DFT results

We ran r2SCAN on AlIr$_3$Fe$_4$ (Immm) and found that its bulk modulus K is 222 GPa.